| Compound | Space group | Functional | Remark | Result |
|---|---|---|---|---|
| Ir2ZnSi | No. 123 | r2SCAN-L | - | ΔH_f -0.40 eV atom⁻¹ |
| Ta2AlC MAX phase | No. 194 | DFT (r2SCAN) | without LO-TO splitting | highest optical phonon frequency at Γ 667 cm-1 |